Simulation summary

PBE0 predicts that HfZrSnS3Se3 (Cm) (cell parameters taken from HfZrTiS3Se3) has a calculated Eg of 1.5 eV.

hybrid DFT (HSE06) predicts that SnC8Si3 (P3m1) has a calculated Eg of 0.0 eV.

DFT-LDA gives C18H10Cl2N2O4 (P21/c) (at a pressure of 1.5 GPa) a calculated Eg of 0.0 eV.

r2SCANh predicts that C16H22O8 (P-1) has a calculated Eg of 3.6 eV.

PBEsol+SOC predicts that CsKUBr6 (F-43m) has a calculated Eg of 0.1 eV.

DFT (PBEsol) predicts that Pt3SSe3Te2 (Cm) ((001)-plane biaxial strain: +2%, cell clamped out of plane) has a calculated Eg of 0.0 eV.

RS-DDH gives CuSnCl3 (Pm) a calculated Eg of 4.0 eV.

mTASK predicts that W2CrSe4Te2 (P3m1) (+0.75% (0001) biaxial strain) has a calculated Eg of 0.7 eV.

LAK gives PdPbI6 (R-3m) a calculated Eg of 0.0 eV.

DFT (PBEsol) gives Pb5SnS6 (P2/m) (at a pressure of 1.5 GPa) a calculated Eg of 0.0 eV.

hybrid DFT (HSE06) gives Hf2Nb3MoN6 (Amm2) a calculated Eg of 0.0 eV.

hybrid DFT (HSE06) predicts that ScPtAgAl (F-43m) (on the lattice of ScPtCuAl) has a calculated Eg of 0.0 eV.

hybrid DFT (HSE06) gives NaCd2InS4 (Cm) (on the lattice of AgCd2InS4) a calculated Eg of 2.4 eV.

MS-PBEl gives In2BiSb (P21/m) ((100)-plane biaxial strain: +1.5%, cell clamped out of plane) a calculated Eg of 0.0 eV.

hybrid DFT (HSE06) gives Ti3RhCo4Ir4 (P2/m) a calculated Eg of 0.0 eV.

WC predicts that white tin (Sn) (uniaxial strain ∥ [001]: +1.2%) has a calculated Eg of 0.0 eV. Measurements on unstrained Sn (I41/amd) find a band gap of 0 eV (a metal, no gap).

HSE06+D3(BJ) predicts that C4H6O2 (Fdd2) has a calculated Eg of 6.2 eV.

hybrid DFT (HSE06) predicts that MoPt2Al4 (R-3m) (on the lattice of CrPt2Al4) has a calculated Eg of 0.0 eV.

hybrid DFT (HSE06) gives Na2HfF6 (Immm) a calculated Eg of 8.7 eV.

DFT (r2SCAN) predicts that RbAuF6 (R-3) ((0001)-plane biaxial strain: +1%, cell clamped out of plane) has a calculated Eg of 2.7 eV.

DFT (PBEsol) gives NaTlAs (C2/m) a calculated Eg of 0.0 eV.

LAK gives TlTiSe2 (C2/c) a calculated Eg of 0.8 eV.

HISS gives BaAgAl2 (R-3m) (cell parameters taken from BaAgZn2) a calculated Eg of 0.0 eV.

hybrid DFT (HSE06) predicts that In2Ga3P2Sb3 (R3m) (on the lattice of In2Al3P2Sb3) has a calculated Eg of 0.0 eV.

hybrid DFT (HSE06) predicts that Ag2Te2Se (C2/m) (-4.5% (001) biaxial strain) has a calculated Eg of 0.0 eV.

vdW-DF gives LaNiRhSn2 (P4/nmm) a calculated Eg of 0.0 eV.

LAK predicts that Y3AgPd2Si2Ge (Amm2) has a calculated Eg of 0.0 eV.

hybrid DFT (HSE06) gives Au4Ag2Cd3 (C2/m) a calculated Eg of 0.0 eV.

TASK predicts that W2CrTe4Se2 (P3m1) has a calculated Eg of 0.0 eV.

hybrid DFT (HSE06) predicts that AgAlSiSe4 (I-4) has a calculated Eg of 2.9 eV.

HSEsol gives ZrAuIn (P-43m) a calculated Eg of 0.0 eV.

GAM predicts that U3Si (I4/mcm) has a calculated Eg of 0.0 eV. As measured, it has a band gap of 0 eV (metallic, no gap).